Calculated properties

r2SCAN+rVV10 predicts that InSnBr2F (space group P21/m) has a volume per atom of 27.4 Å3/atom.

DFT-r2SCAN predicts that ScMgPdPt (space group F-43m) has a volume per atom of 16.7 Å3/atom.

r2SCAN+rVV10 gives MnZn4Po5 (space group I-4) a volume per atom of 31.7 Å3/atom.

DFT-r2SCAN predicts that La6Mg5Al (space group Cmmm) has a volume per atom of 30.8 Å3/atom.